{"compound": "Cu3Co", "space_group": "Pm-3m", "method": "MEAM (force field)", "longitudinal speed of sound in a polycrystal [km/s]": 5.204, "transverse speed of sound in a polycrystal [km/s]": 2.705, "elastic Debye temperature [K]": 396.0}
{"compound": "In3AlGa2Sb6", "space_group": "C2", "method": "PET-OMAD-S (machine-learned potential)", "longitudinal speed of sound in a polycrystal [km/s]": 3.692, "transverse speed of sound in a polycrystal [km/s]": 2.057, "elastic Debye temperature [K]": 215.7}
{"compound": "zincblende CdTe", "experiment": "longitudinal speed of sound 3.4 km/s (zincblende, 300 K), transverse speed of sound 1.7 km/s (zincblende, 300 K), Debye temperature 160 K (zincblende, calorimetric, low-temperature limit)", "method": "vdW-DF-cx", "longitudinal speed of sound in a polycrystal [km/s]": 3.291, "transverse speed of sound in a polycrystal [km/s]": 1.437, "elastic Debye temperature [K]": 148.7}
{"compound": "ScLu3S4", "space_group": "Pm-3m", "method": "PBE", "longitudinal speed of sound in a polycrystal [km/s]": 4.622, "transverse speed of sound in a polycrystal [km/s]": 2.454, "elastic Debye temperature [K]": 305.2}
{"compound": "InAl2Ga3N6", "space_group": "P31m", "method": "r2SCAN", "longitudinal speed of sound in a polycrystal [km/s]": 7.800, "transverse speed of sound in a polycrystal [km/s]": 4.427, "elastic Debye temperature [K]": 646.8}
{"compound": "vacancy-ordered double perovskite SnRb2Cl6", "method": "PBEsol", "longitudinal speed of sound in a polycrystal [km/s]": 2.599, "transverse speed of sound in a polycrystal [km/s]": 1.458, "elastic Debye temperature [K]": 157.8}
{"compound": "ordered InSb0.125P0.125As0.75", "space_group": "Cm", "method": "PET-MAD-S 1.6 (machine-learned potential)", "longitudinal speed of sound in a polycrystal [km/s]": 3.967, "transverse speed of sound in a polycrystal [km/s]": 2.079, "elastic Debye temperature [K]": 225.8}
{"compound": "InAl3P2Sb2", "space_group": "Pmm2", "method": "PBE", "longitudinal speed of sound in a polycrystal [km/s]": 5.098, "transverse speed of sound in a polycrystal [km/s]": 2.886, "elastic Debye temperature [K]": 320.4}
{"compound": "Al4GaInAs6", "space_group": "C222", "method": "GFN1-xTB (tight binding)", "longitudinal speed of sound in a polycrystal [km/s]": 4.559, "transverse speed of sound in a polycrystal [km/s]": 2.251, "elastic Debye temperature [K]": 266.0}
{"compound": "rock-salt ZrN", "space_group": "Fm-3m", "experiment": "Debye temperature 515 K (B1, calorimetric, computed per mole of metal atoms, not per mole of all atoms, low-temperature specific heat)", "method": "PET-OMat-S (machine-learned potential)", "longitudinal speed of sound in a polycrystal [km/s]": 7.554, "transverse speed of sound in a polycrystal [km/s]": 4.234, "elastic Debye temperature [K]": 610.5}
{"compound": "ordered AlP0.25Sb0.25As0.5", "space_group": "Cm", "method": "PET-MAD-S 1.6 (machine-learned potential)", "longitudinal speed of sound in a polycrystal [km/s]": 5.660, "transverse speed of sound in a polycrystal [km/s]": 3.235, "elastic Debye temperature [K]": 371.8}
{"compound": "zincblende GaAs", "space_group": "F-43m", "experiment": "longitudinal speed of sound 5150 m/s, transverse speed of sound 3.35 km/s (single crystal, 300 K, piezoelectrically active shear mode), Debye temperature 344 K (0 K)", "method": "PBEsol", "longitudinal speed of sound in a polycrystal [km/s]": 4.886, "transverse speed of sound in a polycrystal [km/s]": 2.847, "elastic Debye temperature [K]": 332.1}
{"compound": "Sr2ZnTeO6", "space_group": "Fm-3m", "method": "PBE", "longitudinal speed of sound in a polycrystal [km/s]": 5.839, "transverse speed of sound in a polycrystal [km/s]": 3.244, "elastic Debye temperature [K]": 451.5}
{"compound": "ordered AgBr0.25Cl0.75", "space_group": "P-43m", "method": "GFN1-xTB (tight binding)", "longitudinal speed of sound in a polycrystal [km/s]": 3.248, "transverse speed of sound in a polycrystal [km/s]": 1.099, "elastic Debye temperature [K]": 121.7}
{"compound": "ordered In0.25Ga0.25Al0.5Sb0.75As0.25", "space_group": "Pm", "method": "PBEsol", "longitudinal speed of sound in a polycrystal [km/s]": 4.245, "transverse speed of sound in a polycrystal [km/s]": 2.338, "elastic Debye temperature [K]": 253.1}
{"compound": "cubic AlSb", "experiment": "longitudinal speed of sound 4.85 km/s (298 K), transverse speed of sound 2.84 km/s, Debye temperature 292 K (zincblende, 300 K)", "method": "PET-OMAD-S (machine-learned potential)", "longitudinal speed of sound in a polycrystal [km/s]": 4.521, "transverse speed of sound in a polycrystal [km/s]": 2.632, "elastic Debye temperature [K]": 282.5}
{"compound": "AuAg", "space_group": "P4/mmm", "method": "PBEsol", "longitudinal speed of sound in a polycrystal [km/s]": 3.585, "transverse speed of sound in a polycrystal [km/s]": 1.522, "elastic Debye temperature [K]": 200.1}
{"compound": "BiHg3SbS2Cl8", "space_group": "Cm", "method": "rVV10", "longitudinal speed of sound in a polycrystal [km/s]": 2.887, "transverse speed of sound in a polycrystal [km/s]": 1.408, "elastic Debye temperature [K]": 156.5}
{"compound": "ordered Sn0.375Si0.625", "space_group": "P-43m", "method": "PBE", "longitudinal speed of sound in a polycrystal [km/s]": 5.407, "transverse speed of sound in a polycrystal [km/s]": 3.216, "elastic Debye temperature [K]": 358.7}
{"compound": "zinc-blende CuCl", "space_group": "F-43m", "experiment": "longitudinal speed of sound 3.512 km/s (zincblende, Hill average from single-crystal stiffnesses, ultrasonic pulse), transverse speed of sound 1.456 km/s (zincblende, Hill average from single-crystal stiffnesses, ultrasonic pulse), Debye temperature 240 K (sphalerite, 300 K)", "method": "LDA", "longitudinal speed of sound in a polycrystal [km/s]": 4.267, "transverse speed of sound in a polycrystal [km/s]": 1.399, "elastic Debye temperature [K]": 180.7}
{"compound": "AlIn2AsN2", "space_group": "Cm", "method": "PET-MAD-S 1.6 (machine-learned potential)", "longitudinal speed of sound in a polycrystal [km/s]": 5.369, "transverse speed of sound in a polycrystal [km/s]": 2.765, "elastic Debye temperature [K]": 359.5}
{"compound": "AlGa2P2As", "space_group": "Imm2", "method": "PBEsol", "longitudinal speed of sound in a polycrystal [km/s]": 5.997, "transverse speed of sound in a polycrystal [km/s]": 3.448, "elastic Debye temperature [K]": 413.1}
{"compound": "c-Si", "experiment": "longitudinal speed of sound 8490 m/s (typical value), transverse speed of sound 5.4 km/s, Debye temperature 645 K (single crystal, 280 K)", "method": "optB86b-vdW", "longitudinal speed of sound in a polycrystal [km/s]": 8.685, "transverse speed of sound in a polycrystal [km/s]": 5.181, "elastic Debye temperature [K]": 625.9}
{"compound": "ordered Y2Mg0.5Zn0.5S4", "space_group": "F-43m", "method": "PBEsol", "longitudinal speed of sound in a polycrystal [km/s]": 5.416, "transverse speed of sound in a polycrystal [km/s]": 2.712, "elastic Debye temperature [K]": 316.3}
{"compound": "Pb6Te2SSe3", "space_group": "Cm", "method": "PBE", "longitudinal speed of sound in a polycrystal [km/s]": 2.410, "transverse speed of sound in a polycrystal [km/s]": 1.348, "elastic Debye temperature [K]": 138.9}
{"compound": "Lu2InSbO6", "space_group": "R3", "method": "PBEsol", "longitudinal speed of sound in a polycrystal [km/s]": 4.953, "transverse speed of sound in a polycrystal [km/s]": 2.468, "elastic Debye temperature [K]": 344.7}
{"compound": "ordered AlAs0.125P0.375Sb0.5", "space_group": "I-4m2", "method": "PET-MAD-S 1.6 (machine-learned potential)", "longitudinal speed of sound in a polycrystal [km/s]": 5.470, "transverse speed of sound in a polycrystal [km/s]": 3.104, "elastic Debye temperature [K]": 351.1}
{"compound": "half-Heusler CdLiAs", "space_group": "F-43m", "method": "PET-OMAD-S (machine-learned potential)", "longitudinal speed of sound in a polycrystal [km/s]": 4.000, "transverse speed of sound in a polycrystal [km/s]": 2.292, "elastic Debye temperature [K]": 278.4}
{"compound": "ordered Ga0.25Al0.75P0.25Sb0.5As0.25", "space_group": "Pm", "method": "PET-OMAD-S (machine-learned potential)", "longitudinal speed of sound in a polycrystal [km/s]": 4.987, "transverse speed of sound in a polycrystal [km/s]": 2.772, "elastic Debye temperature [K]": 314.4}
{"compound": "B1 CdO", "experiment": "Debye temperature 415 K (cubic)", "method": "r2SCAN", "longitudinal speed of sound in a polycrystal [km/s]": 5.188, "transverse speed of sound in a polycrystal [km/s]": 2.551, "elastic Debye temperature [K]": 362.5}
{"compound": "zincblende GaP", "space_group": "F-43m", "experiment": "longitudinal speed of sound 6.32 km/s (298 K), transverse speed of sound 3.75 km/s, Debye temperature 456 K (zincblende)", "method": "PBE", "longitudinal speed of sound in a polycrystal [km/s]": 6.068, "transverse speed of sound in a polycrystal [km/s]": 3.538, "elastic Debye temperature [K]": 421.5}
{"compound": "Ga2AlBNP3", "space_group": "Pm", "method": "MACE-MPA-0 (machine-learned potential)", "longitudinal speed of sound in a polycrystal [km/s]": 5.850, "transverse speed of sound in a polycrystal [km/s]": 3.250, "elastic Debye temperature [K]": 428.8}